Task: estimate the PET-OMAD-S+D3(BJ) (machine-learned potential) result for InGaMgO₄ [R3m, No. 160] (-1.6% (0001) biaxial strain).
Answer: energy relative to the unstrained cell 5.640 meV/atom and mean in-plane stress, positive in tension -4.931 GPa

Q: What does GW (G0W0 from r2SCAN) give for Mg3SSe2 [P3m1]?
A: The calculated smallest direct gap is 4.469 eV.